1. RuPtP, film with its surfaces parallel to the (110) planes, about 8 Å thick, with Ir for the outermost Pt: DFT (PBEsol) work function φ 5.0 eV